Computed values

compound & space group & system & method & remark & surface formation energy [J m-2] \\
\hline
GeO2 & Pnma & (1 0 0) slab, 4.8 Å film & DFT (LDA) & doubtful: it includes the strain energy of another functional's geometry & 0.9 \\
VRh3 & Pm-3m & (311) surface, 6.8 Å film & HSE12s & doubtful: it includes the strain energy of another functional's geometry & 2.8 \\
NbAu4 & I4/m & (1 0 0) slab, 9.6 Å film & WC & doubtful: it includes the strain energy of another functional's geometry & 2.0 \\
AgPbSeF & P4/nmm & (1 0 0) slab, 4.1 Å film & MACE-MPA-0 (machine-learned potential) & - & 0.3 \\
ordered Rb0.5Li0.5Br & Immm & (1 0 0) slab, 10.7 Å film & DFT-r2SCAN & - & 0.3 \\
Ti5AlPb2 & I4/mcm & (1 0 1) slab, 4.6 Å film & WC & doubtful: it includes the strain energy of another functional's geometry & 1.6 \\
MnAlSi & I4mm & (1 1 0) slab, 4.2 Å film & PET-OMat-S (machine-learned potential) & - & 1.6 \\
Ba2Sr3Pd & Immm & (1 0 0) slab, 8.8 Å film & HSE12 & doubtful: it includes the strain energy of another functional's geometry & 0.4 \\
MgRuGa & I4mm & (1 1 0) slab, 11.2 Å film & DFT-HSE06 & doubtful: it includes the strain energy of another functional's geometry & 1.6 \\
Au3Ag2 & P4/m & (1 1 0) slab, 9.0 Å film & DFT (LDA) & doubtful: it includes the strain energy of another functional's geometry & 1.8 \\
Mg8Bi & I4/mmm & (1 0 0) slab, 19.4 Å film & DFT-r2SCAN & - & 0.7 \\
Pb2SnSSe2 & P-3m1 & (11-20) surface, 8.5 Å film & DFT-r2SCAN & - & 0.2 \\
Nb2RuCo3 & P63/mmc & (10-10) surface, 12.4 Å film & r²SCAN+rVV10 & doubtful: it includes the strain energy of another functional's geometry & 2.9 \\
Rh2Ni3 & R-3m & (10-11) slab, 8.9 Å film & DFT-PBEsol & - & 2.5 \\
YCoAl2 & Cmcm & (001) surface, 7.0 Å film & DFT-HSE06 & doubtful: it includes the strain energy of another functional's geometry & 1.7 \\
TlCdSbBr6 & P312 & (11-20) slab, 14.3 Å film & rev-vdW-DF2 & doubtful: it includes the strain energy of another functional's geometry & 0.2 \\
In2Te & C2/m & (0 0 1) slab, 12.4 Å film & MACE-MPA-0 (machine-learned potential) & - & 0.0 \\
SrZn2InGa & Imm2 & (1 0 0) slab, 8.7 Å film & MS-PBEl & doubtful: it includes the strain energy of another functional's geometry & 0.8 \\
cubic Pu3Ga & - & (3 1 1) slab, 4.0 Å film & SevenNet-0 (machine-learned potential) & not the ground state & 0.6 \\
Zr4RuRh & P4/mmm & (1 0 1) slab, 9.4 Å film & DFT-r2SCAN & - & 2.0 \\
Ir2Pt & I4/mmm & (1 0 0) slab, 6.8 Å film & DFT-HSE06 & doubtful: it includes the strain energy of another functional's geometry & 2.8 \\
LiFeSn2O6 & C2/c & (001) surface, 5.5 Å film & r²SCAN+rVV10 & not the ground state; doubtful: it includes the strain energy of another functional's geometry & 1.3 \\
BaCaZn & C2/m & (010) surface, 6.7 Å film & PET-OMAD-S (machine-learned potential) & - & 0.4 \\
Na2BaSiSe4 & I-42m & (1 0 0) slab, 11.1 Å film & AM05 & doubtful: it includes the strain energy of another functional's geometry & 0.3 \\